Computed values

We ran DFT (r2SCAN) on Sc₂GeSe in No. 166 and found that its bulk modulus B0 is 80 GPa.

When Bi₁₂AuTa₃O₂₈ in No. 1 is calculated with hybrid DFT (HSE06), the ρ is 9.30 g/cm3.

We ran a search for hops corrected in HSE06 (with a learned potential, which alone relaxed some or all structures) on cubic diamond (C) (remark: here with no correction for the supercell's size) and found that its Em (Cu_i, lowest-barrier path, HSE06) is 0.51 eV.

We ran G0W0 from r²SCAN on Y₄Sc₂O₉ in No. 12 and found that its computed G₀W₀ gap is 6.12 eV.

When La₂O₂(SO₄) in No. 15 is calculated with DFT (r2SCAN), the electronic part of the relative permittivity at the r²SCAN level is 3.58.

In experiments on Co2P (Pnma), the formation enthalpy is -45 kcal/mol (298 K). When orthorhombic Co₂P is calculated with DFT (r2SCAN), the enthalpy of formation is -0.41 eV atom⁻¹.

When the (001) surface of Os3Ga2Ge3 in P-4n2 is calculated with DFT (r2SCAN), the surface energy per unit area is 2.09 J/m².

When NaLi3Mo6Se6S2 in R3 is calculated with r²SCAN+rVV10, the magnetization M is 0.00 μB/atom.

We ran hybrid DFT (HSE06) on LiScO₂ in No. 141 and found that its computed energy band gap is 5.82 eV.

When Bi₅Hf₂Ta₁₅Nb₂O₅₄ in No. 1 is calculated with r²SCANh, the computed energy band gap is 3.78 eV.

When NaGdPd₁₄S₁₆ in No. 5 is calculated with hybrid DFT (HSE06), the computed energy band gap is 0.29 eV.

When SnSbF5 in Cc is calculated with DFT (r2SCAN), the enthalpy of formation is -2.42 eV atom⁻¹.

When BeSiB2N4 in Pmn21 is calculated with DFT (r2SCAN), the computed energy band gap is 5.40 eV.

We ran hybrid DFT (HSE06) on TlCoO₂(OH)₂ in No. 7 and found that its computed energy band gap is 2.69 eV.

We ran DFT (r2SCAN) on LaSbS₃ in No. 62 and found that its ρ is 4.73 g/cm3, its energy above the lowest-energy combination of other phases is 29 meV per atom and its cohesive energy Ec is 4.44 eV atom⁻¹.

We ran DFT (r2SCAN) on CoTe₂ in No. 60 and found that its magnetization M is 0.33 μB/atom.